Computed values

r2SCAN-D4/SMD//B3LYP-D4 with no outer waters gives the aqueous-phase transformation of octahedral [SiF5(H2O)]⁻ (S = 0) into trigonal bipyramidal [SiF5]⁻ (S = 0) (balanced with H2O(l)) (remark: not checked against measurements) a standard-state Gibbs free energy change (25 °C) of -5.9 kJ/mol.